Calculated properties

r2SCAN gives Li4Ca2MgSi2N6 [C2/m] (at 600 K) a phononic part of the thermal conductivity of 4.0 W m-1 K-1, an isotopically pure lattice thermal conductivity of 4.1 W m-1 K-1, a κ_L at 100 nm grain size of 3.5 W m-1 K-1, a phononic thermal diffusivity of 1.2 mm²/s, a constant-volume volumetric heat capacity ρc_v of 3.48 MJ/(m³ K) and a heat-capacity-weighted anharmonic linewidth (% of frequency) of 5.0.
r2SCAN with spin–orbit coupling gives electron carriers in orthorhombic Mg3CdO4 [Pmmm, #47] a Seebeck coefficient (1e+18 cm⁻³ doping, 900 K) of -490 μV/K, a Seebeck coefficient (1e+19 cm⁻³ doping, 900 K) of -295 μV/K and a Seebeck coefficient (1e+20 cm⁻³ doping, 900 K) of -123 μV/K.
r2SCAN gives tetragonal Nb2AuSn [I4/mmm, #139] a Drude plasma frequency of 4.6 eV, a ⟨v_F²⟩^(1/2) of 0.71 ×10⁶ m/s, a DOS at E_F summed over both spin channels of 0.30 per eV per atom, a total e–ph coupling constant of 0.23, a transport EPC parameter of 0.24 and an energy below which phonons contribute 50% of the transport coupling constant λ_tr of 16 meV.
r2SCAN predicts that orthorhombic CuSi2P3 [Imm2, #44] (temperature: 300 K) has an a-axis lattice thermal conductivity of 37 W m-1 K-1, a lattice contribution to the b-axis thermal conductivity of 27 W m-1 K-1 and a lattice thermal conductivity along the c axis of 24 W m-1 K-1.
r2SCAN gives rhombohedral Li16Ta2ON8 [R-3, #148] (remark: without LO-TO splitting) a highest optical phonon frequency at Γ of 837 cm-1.
r2SCAN predicts that hexagonal CaAuAs [P63/mmc, #194] (temperature: 300 K) (remark: metallic, and in good metals electrons carry most of the heat; the lattice part leaves out scattering by electrons, so may be too high) has an a-axis lattice thermal conductivity of 2.2 W m-1 K-1, a lattice contribution to the b-axis thermal conductivity of 2.2 W m-1 K-1 and a lattice thermal conductivity along the c axis of 1.0 W m-1 K-1.
r2SCAN with spin–orbit coupling predicts that valence-band holes in monoclinic Ta2PdS6 [C2/m, #12] (remark: The undoped crystal's own electrons and holes change the coefficient by 10 μV/K or more up to 10²⁰ per cm³ at 300 K, up to 10²⁰ at 600 K and up to 10²⁰ at 900 K, and the second set's often at heavier doping and lower temperature too. Those values, of which some even have their sign reversed, hang on the overlap, and on giving electrons and holes the same relaxation time. r2SCAN can close a real gap. HSE06 gives these bands a gap of 0.32 eV) has a largest ratio of power factor to scattering time at 300 K of 6.5 ×10¹⁰ W/(m K² s), a largest ratio of power factor to scattering time at 600 K of 10 ×10¹⁰ W/(m K² s) and a largest ratio of power factor to scattering time at 900 K of 9.7 ×10¹⁰ W/(m K² s).
r2SCAN gives B2 PdCu [Pm-3m] a Drude plasma frequency of 6.0 eV, a ⟨v_F²⟩^(1/2) of 0.53 ×10⁶ m/s, an ω_log of 13 meV, a λ-weighted rms phonon frequency √⟨ω²⟩ of 17 meV, an electron-phonon coupling constant λ times mean square phonon energy of 28 meV² and an energy below which phonons contribute 50% of the EPC constant λ of 14 meV.
r2SCAN with spin–orbit coupling predicts that electrons in Bi12TiO20 [I23] has a Seebeck coefficient (1e+18 cm⁻³ doping, 900 K) of -680 μV/K, a Seebeck coefficient (1e+19 cm⁻³ doping, 900 K) of -482 μV/K, a Seebeck coefficient (1e+20 cm⁻³ doping, 900 K) of -286 μV/K and a Seebeck coefficient (1e+21 cm⁻³ doping, 900 K) of -102 μV/K.
r2SCAN with spin–orbit coupling predicts that electron carriers in rhombohedral In2SeS [R3m, #160] (remark: The undoped crystal's own electrons and holes change the coefficient by 10 μV/K or more up to 10¹⁸ per cm³ at 300 K, up to 10¹⁹ at 600 K and up to 10²⁰ at 900 K, and the second set's often at heavier doping and lower temperature too. Those values hang on the gap, and on giving electrons and holes the same relaxation time. r2SCAN usually makes a gap too narrow. HSE06 gives these bands a gap of 0.49 eV) has a maximum PF/τ at 300 K with a Seebeck coefficient of at least 100 μV/K in magnitude of 13 ×10¹⁰ W/(m K² s) and a maximum PF/τ at 600 K with a Seebeck coefficient of at least 100 μV/K in magnitude of 64 ×10¹⁰ W/(m K² s).
r2SCAN+U gives trigonal Mg2Ni2Ta2O9 [P-3c1, #165] an average self-force constant of Mg of 173 N/m, an average self-force constant of Ni of 178 N/m, an average self-force constant of Ta of 568 N/m and an average self-force constant of O of 230 N/m.
r2SCAN predicts that monoclinic BaCaCuO3 [C2/m, #12] has a root-mean-square displacement of Ba along one axis at 298 K of 0.078 Å, a root-mean-square displacement of Ca along one axis at 298 K of 0.082 Å, a root-mean-square displacement of Cu along one axis at 298 K of 0.072 Å and a root-mean-square displacement of O along one axis at 298 K of 0.089 Å.